According to r2SCAN+U+rVV10, the (010) surface of columbite-type NiV2O6 (Pbcn) has an EA (semi-local DFT) of 6.05 eV and an ionization energy (IE) calculated with a semilocal XC functional of 8.15 eV.
According to r2SCAN+rVV10, As1 Cs1 Te2 (C2/c, No. 15) has a V/N of 43.1 Å3/atom.
According to r²SCAN, Nb1 O6 Sb1 Ti1 (P1, No. 1) has a density ρ of 4.96 g/cm3, an energy relative to competing phases of 40 meV atom⁻¹ and an atomization energy per atom of 6.02 eV per atom.
According to r2SCAN+U+rVV10, CrZr2O6 (P-1) has a net magnetization of 0.22 μB/atom.
According to RPBE, the As2 Cu1 Ge1(110) surface (I-42d, No. 122) (slab: large) has a sulfur adsorption energy calculated with the RPBE functional of -0.19 eV.
At the r²SCAN level, the Cu1 La1 Sb2(112) surface (P4/nmm, No. 129) shows a γ_surf of 0.80 J/m².
At the r2SCAN+rVV10 level, Ag1 Cd23 Hg8 Te32 (P-42m, No. 111) shows a formation energy per atom of -0.40 eV per atom.
At the HSE level, Cs1 Se3 Te1 (P21/c, No. 14) shows a calculated minimum direct band gap of 1.62 eV and a calculated band-gap energy (incl. SOC) of 1.27 eV.
According to HSE, B2 S4 Sr1 (P21/c, No. 14) has a formation energy per atom of -1.06 eV per atom.
At the r2SCAN with spin-orbit coupling level, Pb2BrCl3 (C2/m) shows a r²SCAN spin-splitting energy ΔE at the VBM of 0.000 meV, a r2SCAN k-linear spin-splitting coefficient at the VBM of 0.00 eV Å, a Rashba character of the spin texture around the valence band maximum in r²SCAN of 0.00 %, a CB-edge spin splitting Δc from r2SCAN of 0.000 meV and a linear spin-splitting coefficient at the conduction band minimum (r2SCAN) of 0.00 eV Å.
At the r2SCAN+rVV10 level, Cl6 Cs1 K1 Pb2 (Amm2, No. 38) shows a formation energy per atom of -1.78 eV per atom.
According to r2SCAN+U, Ba24OsV7O40 (I-4m2) (remark: the magnetic order is undecided) has a maximum local magnetic moment of 0.72 μB, a μ0M of 0.06 T and a magnetic energy difference ΔE = E_other − EFM (lowest-energy other order) of 0.0 meV per magnetic atom.